First-principles data

Task: estimate the r2SCAN result for an O atom (bonded to 1 Ga and 2 Zn at 1.90 to 1.91 Å) in amorphous Ga-Zn oxide (Ga:Zn = 2:1) (defect-free, quenched sample 6) (remark: such values missed their lab check; a learned potential made the glass).
Answer: NQCC C_Q for ¹⁷O 5.62 MHz and quadrupole asymmetry parameter η 0.13